According to r2SCAN, Ir5CoAl4 in P4/mmm, no. 123 (remark: doubtful: the cell isn't fully relaxed) has a N(E) within ~0.2 eV of EF of 0.441 states/eV per atom, a spin polarization P close to the Fermi level of -58.74 % and a largest on-site spin moment of 2.211 Bohr magnetons.

At the OFR2 level, Ni3PdInBi in P-6m2, no. 187 shows a N(E) within ~0.2 eV of EF of 0.773 states/eV per atom.

At the PBEsol+D3(BJ) level, Ga2B2As3Sb in P3m1, no. 156 (-2% (10-10) biaxial strain) shows a N(E) within ~0.2 eV of EF of 0.154 states/eV per atom.

Measurements on Fe0.5Ni0.5 (alloy, Fm-3m) find an ordered moment of 2.54 μB (single crystal, for Fe, 300 K, disordered, neutron scattering). According to LDA, NiFe in Pm-3m, no. 221 has a N(E) within ~0.2 eV of EF of 1.589 states/eV per atom, a mean carrier speed at the Fermi energy of 2.417 10⁵ m/s, a spin polarization P close to the Fermi level of -80.02 % and a largest on-site spin moment of 2.525 Bohr magnetons.

According to r2SCAN, Co3Ni2 in P4/mmm (+1.5% biaxial strain in the (110) plane) has a N(E) within ~0.2 eV of EF of 0.772 states/eV per atom, a spin polarization P close to the Fermi level of -63.68 % and a largest on-site spin moment of 1.934 Bohr magnetons.

According to mBEEF, Ba3YZn4 in P4/mmm, no. 123 has a N(E) within ~0.2 eV of EF of 0.735 states/eV per atom.

According to r2SCAN+rVV10, Co3AuAl4 in P3m1, no. 156 has a N(E) within ~0.2 eV of EF of 0.477 states/eV per atom, a spin polarization P close to the Fermi level of -37.15 %, a VRH shear modulus G of 40.64 GPa, an E_Hill of 110.8 GPa, an elastic stiffness c11 of 183.3 GPa and an elastic stiffness c12 of 135.3 GPa.

According to rev-vdW-DF2, TiMnTe4 in C2/m, no. 12 has a N(E) within ~0.2 eV of EF of 0.634 states/eV per atom, a spin polarization P close to the Fermi level of 3.61 % and a largest on-site spin moment of 2.921 Bohr magnetons.

At the r2SCAN+rVV10 level, WNb3C2N2 in P3m1 shows a N(E) within ~0.2 eV of EF of 0.257 states/eV per atom.

At the HSE06 level, Hf2CuAs4 in P-4m2, no. 115 shows a N(E) within ~0.2 eV of EF of 0.138 states/eV per atom.

At the PBEsol level, AgCuCoSn in Pmmm, no. 47 shows a N(E) within ~0.2 eV of EF of 0.642 states/eV per atom and a mean carrier speed at the Fermi energy of 3.682 10⁵ m/s.

According to r2SCAN, FeIr4In3 in P4/mmm, no. 123 has a N(E) within ~0.2 eV of EF of 0.359 states/eV per atom, a spin polarization P close to the Fermi level of -29.62 %, a largest on-site spin moment of 3.515 Bohr magnetons and a μ_orb of the most magnetic element of 0.102 Bohr magnetons.